{"formula": "scandium monosilicide (ScSi)", "sg": "Cmcm", "xc": "PBEsol + defect scattering theory", "remark": "not checked against measurements; this defect holds the excess only below a site fraction of about 3e-03 at 400 °C; it's magnetic in only some functionals", "off-stoichiometry residual resistivity coefficient per at.% Sc excess, for Sc-rich material with V_Si vacancies at low defect concentration [micro-ohm cm]": 95.8}
{"formula": "amorphous indium zinc oxide with an atomic In:Zn ratio of 1:3", "case": "Zn atom (bonded to 3 O; to 4 O without the defect; 2.43 Å from the defect) at an O vacancy (charge +2; the missing O was bonded to 4 Zn; nearest metals Zn at 2.4 Å, Zn at 2.5 Å, Zn at 2.5 Å, Zn at 2.6 Å and Zn at 2.8 Å)", "xc": "LAK on r²SCAN geometries", "remark": "such values missed their lab check; a learned potential made the glass", "C_Q(⁶⁷Zn) [MHz]": 59.0}
{"formula": "reduced-density amorphous InGaZnO4 (ρ = 5.24 g cm⁻³)", "case": "In atom (with a share of the trapped electrons; neighbours O at 2.12, 2.14 and 2.34 Å; nearest metal Zn at 2.82 Å; 1.46 Å from the defect) at an O vacancy (charge 0; the missing O was bonded to 2 In and 2 Zn; nearest metals In at 1.5 Å, Zn at 2.3 Å, In at 2.3 Å, Zn at 3.3 Å and Ga at 3.4 Å)", "xc": "r²SCAN ΔSCF", "remark": "not checked against measurements; a learned potential made the glass", "In 3d XPS binding energy shift vs. the mean over In atoms in the defect-free film [eV]": 0.04}
{"formula": "t-Hf0.5Zr0.5O2 (112) slab in vacuum (P42/nmc, 8 cation layers)", "case": "1 peroxo-type O adatom(s) per 37 Å² surface cell on each side, layer-by-layer Hf/Zr ordering, indices of the 3.6 × 3.6 × 5.2 Å bulk cell", "xc": "HSE06 on r²SCAN+rVV10 geometries", "remark": "not checked against measurements; the k-mesh can miss a band edge", "mean IE of the two faces [eV]": 7.65, "E_vac − E_CBM averaged over both faces [eV]": 2.31, "theoretical band gap Eg (counting any surface states) [eV]": 5.34}
{"formula": "amorphous indium zinc oxide with an atomic In:Zn ratio of 5:1", "case": "O atom (bonded to 3 In; 3.55 Å from the defect) at an O vacancy holding two H (charge +2; as one H on metal and a hydroxyl; the missing O was bonded to 4 In and 1 Zn; nearest metals Zn at 2.0 Å, In at 2.3 Å, In at 2.6 Å, In at 2.7 Å and In at 2.8 Å)", "xc": "HSE06 on r²SCAN geometries", "remark": "such values missed their lab check; a learned potential made the glass", "nuclear quadrupole coupling constant C_Q of ¹⁷O [MHz]": 6.00}
{"formula": "TiCl4/TiO2-terminated tetragonal SrTiO3(001) (clean)", "case": "molecularly adsorbed at 0.83 per nm²", "xc": "r²SCAN+rVV10", "remark": "partly dissociated, with a bond stretched by over 18%; the real surface's reconstruction is left out; at best metastable, as a reacted form is lower in r2SCAN+rVV10; a bond of the surface opens", "shortest Cl-Ti bond length between adsorbate and surface [Å]": 2.34, "shortest Ti-O bond length between adsorbate and surface [Å]": 1.75, "largest Δr(Ti–Cl) upon adsorption [Å]": 0.537}
{"formula": "HfBr4 adsorbed on TiN(111) terminated by a NH monolayer that continues the N sublattice", "case": "molecularly adsorbed at 1.08 per nm²", "xc": "rev-vdW-DF2", "remark": "an idealized termination", "shortest Hf-N bond length between adsorbate and surface [Å]": 2.27}
{"formula": "gaseous WS", "case": "name: tungsten monosulfide", "xc": "r²SCAN-D4//ωB97X-D3(BJ)", "remark": "not checked against measurements; includes a large, rough spin-orbit shift; a ground state's spin is unsure", "vertical ionization energy [eV]": 7.15, "adiabatic ionization energy (AIE) [eV]": 7.15}
{"formula": "dissociative electron ionisation of an isolated VCl4 molecule giving neutral VCl3, Cl⁺ and 2 outgoing electrons", "xc": "PBE0-D3(BJ)//ωB97X-D3(BJ)", "remark": "not checked against measurements", "minimum energy thermochemically required for the reaction at 0 K [eV]": 16.00}
{"formula": "amorphous SiO2 with a surface OH density of 4.1 nm⁻²", "case": "surface O atom (bonded to Si, and to Al of the adsorbate; 0.4 Å below the adsorbate-free surface's top heavy atom; one of 3 alike) beside the adsorbed product of the step O-H* + (O)2AlCl* → (O)3Al* + HCl (earlier: AlCl3 monomer binds at O-H and loses Cl as HCl, then the grafted group loses Cl as HCl to another O-H), at a coverage of 0.69/nm²", "xc": "HSE06 ΔSCF on r²SCAN+rVV10 geometries", "remark": "its lab check passed, but had no case like this; one small patch, and a learned potential made the glass; the surface is metastable, as it has a lower form; the product may have lower forms", "EB(O 1s) (adsorbate-free surface E_vac = 0, calibrated to one experimental line) [eV]": 537.45, "oxygen 1s core-electron binding energy shift (ΔCEBE) from the same level in the substrate [eV]": -0.72}
{"formula": "dmap adsorbed on Al-terminated θ-CuAl2(001) precovered with 10.9 O per nm²", "case": "1.46 nm² cell, dmap: 1-dimethylamino-2-propoxide", "xc": "rev-vdW-DF2", "remark": "this method missed its lab check on clean surfaces; the surface itself rearranges; the layer rearranges into a lower form than its reference; the layer has a lower arrangement that the search missed; may include a further rebuilding of the surface", "E_f (vs. CH4(g), H2O(g), NH3(g), H2(g)) [eV]": 1.36, "adsorption energy difference from the bare surface (positive if weaker) [eV]": -0.71}
{"formula": "amorphous indium zinc oxide with an atomic In:Zn ratio of 1:1", "case": "O atom (bonded to 3 In and 1 Zn; 3.15 Å from the defect) at an O vacancy holding one H (charge +1; as H on metal; the missing O was bonded to 1 In and 3 Zn; nearest metals Zn at 1.7 Å, In at 2.2 Å, Zn at 2.4 Å, Zn at 2.5 Å and In at 3.3 Å)", "xc": "r2SCAN", "remark": "such values missed their lab check; a learned potential made the glass", "nuclear quadrupole coupling constant C_Q of ¹⁷O [MHz]": 1.05, "ηQ": 0.42}